formula	case	method	result
the second transition state in the aqueous cleavage of the Si-O bond of Si(OH)3-OB(OH)2 (a cluster model of borosilicate glass) by F⁻ with NH4⁺	3 further explicit waters, etchant at 1 mol/L, its parts already together, associative path; at this point: Si-O breaks	B3LYP-D4/C-PCM	Si-O distance (bond to the leaving group) 2.286 Å; magnitude of the imaginary frequency 156 cm-1
fourth first-order saddle point for rupture of the Si-O bond of the Si(OSiH3)3-OH cluster (a model of SiO2) by NH3 in aqueous solution	3 further explicit waters, etchant at 1 mol/L, associative path; at this point: Si-O breaks	B3LYP-D4/C-PCM	Si-O distance (bond to the leaving group) 2.218 Å
second transition state in the aqueous cleavage of the Si-O bond of Si(CH3)(OH)2-OH (a cluster model of a low-k organosilicate) by acid hydrolysis with H3O⁺	3 further explicit waters, etchant at 1 mol/L, associative path; at this point: Si-O breaks and H transfer	B3LYP-D4/C-PCM	Si-O distance (bond to the leaving group) 2.280 Å; magnitude of the imaginary frequency 306 cm-1
first transition state in the aqueous cleavage of the Si-O bond of Si(CH3)2-O in the ring Si(CH3)2O(SiH2O)3 (a cluster model of a low-k organosilicate) by HF2⁻	3 further explicit waters, etchant at 1 mol/L, associative path; at this point: Si-F forms	B3LYP-D4/C-PCM	Si-O distance (bond to the leaving group) 1.742 Å; magnitude of the imaginary frequency 102 cm-1; Si-F distance (forming bond) 2.158 Å; angle between the forming bond and the bond to the leaving group 176 degrees
the third transition state in the aqueous cleavage of the Si-O bond of SiF-O at a corner of the cage Si4O6, whose other corners bear H (a cluster model of SiO2) by water (helped by H3PO4)	3 further explicit waters, etchant at 1 mol/L, associative path; at this point: Si-O breaks and H transfer	B3LYP-D4/C-PCM	Si-O distance (bond to the leaving group) 2.038 Å; magnitude of the imaginary frequency 530 cm-1
first activated complex formed as HF splits the silicon–oxygen bond of Si(OH)2F-OSiH3 (a cluster mimicking SiO2) in aqueous solution	4 further explicit waters, etchant at 1 mol/L, associative path; at this point: Si-F forms	B3LYP-D4/C-PCM	Si-O distance (bond to the leaving group) 1.630 Å; magnitude of the imaginary frequency 186 cm-1; Si-F distance (forming bond) 2.257 Å; angle between the forming bond and the bond to the leaving group 82 degrees
sixth transition state in the aqueous cleavage of the Si-O bond of Si(NH2)2(OH)-OSiH3 (a cluster model of silicon oxynitride) by HF with HCl	3 further explicit waters, etchant at 1 mol/L, its parts already together, associative path; at this point: H transfer	B3LYP-D4/C-PCM	Si-O distance (bond to the leaving group) 1.868 Å; magnitude of the imaginary frequency 539 cm-1
the transition state of the gas-phase ligand exchange Ta(CH3O)5 + Si2H6 → TaH(CH3O)4 + CH3OSiH2SiH3	singlet path	ωB97X-D3(BJ)	Si-O distance (forming bond) 1.87 Å; Si-O Mayer bond order (forming bond) 0.57
product complex of the gas-phase ligand exchange MoO2(acac)2 + SiH2I2 → MoO2(acac)I + SiH2IOC(CH3)(CHC(CH3)(O))	singlet; acac: acetylacetonate	ωB97X-D3(BJ)	Si-O distance (bond that the reaction forms) 1.72 Å; Si-O Mayer bond order (bond that the reaction forms) 1.46
the first intermediate in the aqueous cleavage of the Si-O bond of SiF3-OSi(OH)3 (a cluster model of SiO2) by water (helped by acetic acid)	3 further explicit waters, etchant at 1 mol/L, associative path; at this point: adduct	B3LYP-D4/C-PCM	Si-O distance (bond to the leaving group) 1.628 Å
the reactant complex of the gas-phase protolysis Si(OCH3)3(OH) + H2O → Si(OCH3)2(OH)2 + CH3OH	singlet	ωB97X-D3(BJ)	Si-O distance (bond that the reaction breaks) 1.65 Å; Si-O Mayer bond order (bond that the reaction breaks) 1.09; H-O distance (bond that the reaction breaks) 0.98 Å; H-O Mayer bond order (bond that the reaction breaks) 0.97; Si-O distance (bond that the reaction forms) 3.41 Å; Si-O Mayer bond order (bond that the reaction forms) 0.04
first intermediate in the aqueous cleavage of the Si-O bond of SiH(OSiH3)2-OSiH3 (a cluster model of hydrogen silsesquioxane) by HF2⁻	3 further explicit waters, etchant at 1 mol/L, associative path; at this point: adduct	B3LYP-D4/C-PCM	Si-O distance (bond to the leaving group) 1.757 Å; Si-F distance (new bond) 1.809 Å; angle between the new bond and the bond to the leaving group 177 degrees
protonolysis reaction SiH2I2(g) + CH3C(O)OH(g) → SiHI2OC(CH3)(O)(g) + H2(g)	-	ωB97X-D3(BJ)	Si-O distance (new bond in the first product) 1.67 Å; Si-O Mayer bond order (new bond in the first product) 1.16; Hirshfeld charge on the Si in the first product 0.32 e; H-H distance (new bond in the second product) 0.76 Å; H-H Mayer bond order (new bond in the second product) 1.00
TS3 for Si–O bond cleavage in Si(OSiH3)F2-OSiH3 (SiO2 cluster model) by aqueous HF2⁻	no further explicit waters, etchant at 1 mol/L, associative path; at this point: Si-O breaks	B3LYP-D4/C-PCM	Si-O distance (bond to the leaving group) 2.956 Å; magnitude of the imaginary frequency 56 cm-1
third transition state in the aqueous cleavage of the Si-O bond of Si-OH at a bridgehead of the cage Si(OSiH2O)3SiH (a cluster model of SiO2) by H3PO4	3 further explicit waters, etchant at 1 mol/L, associative path; at this point: Si-O breaks	B3LYP-D4/C-PCM	Si-O distance (bond to the leaving group) 2.279 Å; magnitude of the imaginary frequency 114 cm-1
first transition state in the aqueous cleavage of the Si-O bond of Si(OSiH3)(OH)F-OSiH3 (a cluster model of SiO2) by HF with H3PO4	3 further explicit waters, etchant at 1 mol/L, its parts already together, associative path; at this point: Si-F forms and H transfer	B3LYP-D4/C-PCM	Si-O distance (bond to the leaving group) 1.625 Å; magnitude of the imaginary frequency 229 cm-1; Si-F distance (forming bond) 2.198 Å; angle between the forming bond and the bond to the leaving group 82 degrees
the second transition state in the aqueous cleavage of the Si-O bond of Si(OSiH3)(OH)2-OSiH3 (a cluster model of SiO2) by F⁻	1 further explicit water, etchant at 1 mol/L, associative path; at this point: Si-O breaks	B3LYP-D4/C-PCM	Si-O distance (bond to the leaving group) 2.383 Å; magnitude of the imaginary frequency 176 cm-1
second transition state for cleavage of the Si–O bond in the SiO2 cluster model Si(OSiH3)F2-OSiH3 by HF2⁻ in water	1 further explicit water, etchant at 1 mol/L, associative path; at this point: Si-O forms	B3LYP-D4/C-PCM	Si-O distance (bond to the leaving group) 1.655 Å; magnitude of the imaginary frequency 82 cm-1; Si-O distance (forming bond) 2.937 Å; angle between the forming bond and the bond to the leaving group 179 degrees
first intermediate in the aqueous cleavage of the Si-O bond of SiF-O at a bridgehead of the cage Si(OSiH2O)3SiH (a cluster model of SiO2) by HF	3 further explicit waters, etchant at 1 mol/L, associative path; at this point: adduct	B3LYP-D4/C-PCM	Si-O distance (bond to the leaving group) 1.663 Å